DFT results

r2SCAN + a Boltzmann size-effect model run on CaPd5 (P6/mmm), (10-11) top surface, current along [-12-10], single crystal with fully diffuse surfaces (remark: not checked against measurements; its bulk resistivity comes from a calculation that missed its lab check) finished: electrical resistivity at T = 295 K for a square cross-section interconnect line with 5 nm width = 44.0 uOhm cm, electrical resistivity at T = 295 K for a square cross-section interconnect line with 10 nm width = 33.2 uOhm cm, electrical resistivity at T = 295 K for a square cross-section interconnect line with 20 nm width = 27.4 uOhm cm
r2SCAN + a Boltzmann size-effect model run on β-ZrSi (Cmcm), (101) top surface, current along [10-1], single crystal with fully diffuse surfaces (remark: not checked against measurements; its bulk resistivity comes from a calculation that missed its lab check) finished: electrical resistivity at T = 295 K for a square cross-section interconnect line with 5 nm width = 46.9 uOhm cm, electrical resistivity at T = 295 K for a square cross-section interconnect line with 10 nm width = 30.3 uOhm cm, electrical resistivity at T = 295 K for a square cross-section interconnect line with 20 nm width = 21.5 uOhm cm
r2SCAN + a Boltzmann size-effect model run on NiAs-type IrSn (P63/mmc), (0001) top surface, current in that plane and perpendicular to [11-20], single crystal with fully diffuse surfaces (remark: not checked against measurements; its bulk resistivity comes from a calculation that missed its lab check) finished: electrical resistivity at T = 295 K for a square cross-section interconnect line with 5 nm width = 26.9 uOhm cm, electrical resistivity at T = 295 K for a square cross-section interconnect line with 10 nm width = 17.2 uOhm cm, electrical resistivity at T = 295 K for a square cross-section interconnect line with 20 nm width = 12.4 uOhm cm
r2SCAN + a Boltzmann size-effect model run on Ta2Si (I4/mcm, tetragonal), (111) top surface, current in that plane and perpendicular to [10-1], single crystal with fully diffuse surfaces (remark: not checked against measurements; its bulk resistivity comes from a calculation that missed its lab check) finished: electrical resistivity at T = 295 K for a square cross-section interconnect line with 5 nm width = 75.7 uOhm cm, electrical resistivity at T = 295 K for a square cross-section interconnect line with 10 nm width = 57.5 uOhm cm, electrical resistivity at T = 295 K for a square cross-section interconnect line with 20 nm width = 48.5 uOhm cm